compound, space group, case, theory, result
Al8NP7, P-4m2, at 6 GPa, DFT-PBEsol, volume 18 A^3/atom
Ba3La4O9, R-3, -, MACE-MPA-0 (machine-learned potential), volume 20 A^3/atom
bismuth selenobromide (BiSeBr), P6_3mc, -, PET-OMAD-S+D3(BJ) (machine-learned potential), formation enthalpy -0.7 eV/atom
HfIr7, Fm-3m, -, DFT-r2SCAN, room-temperature resistivity 9 uOhm cm
Ta2Ni4Al3Ga3, I4/mmm, -, DFT-HSE06, theoretical bandgap 0.0 eV
Ga2Al3BN2As4, Cm, -, DFT-PBEsol, average nearest-neighbor distance for boron atoms 1.522 angstrom; average nearest-neighbor distance for aluminum atoms 2.186 angstrom
GaAlAsSb, R3m, -, DFT-HSE06, theoretical bandgap 0.2 eV
MgGa2Si2, I4/mmm, on the lattice of MgGa2Al2, DFT-HSE06, DOS within ~0.2 eV of EF 0.402 states/eV per atom